DFT results

Crystal	System	Theory	Remark	Lowest phonon scattering resonance frequency (sharp or broad) from phase-shift analysis [THz]
GaAs	C_As, q = -1	PBEsol (partly with r2SCAN force constants) + T-matrix	not checked against measurements; the defect's scattering is probably a little low; a charged defect's resonance can depend on the cell's size	3.2